Simulation summary

SevenNet-l3i5 (machine-learned potential) predicts that orthorhombic GeSi3O8 [Pmmm] (sheared by +1.5% between the [001] and [100] axes) has an energy relative to the unstrained cell of 1.003 meV/atom and a shear stress of 2.544 GPa.
PBE gives tetragonal YScIn2N4 [I4/mmm] (sheared by +4.5% between the [001] and [100] axes) an energy relative to the unstrained cell of 9.636 meV/atom and a shear stress of 5.191 GPa.
Stillinger-Weber (force field) gives a sheet of MoSe2 (-0.5% biaxial strain in its plane) an energy relative to the unstrained cell of 0.677 meV/atom and a mean in-plane stress, positive in tension of -0.692 N/m.
PBE gives trigonal In6SbAs2P3 [P31m] (-2% isotropic strain within the (0001) plane) an energy relative to the unstrained cell of 8.270 meV/atom and a mean in-plane stress, positive in tension of -2.345 GPa.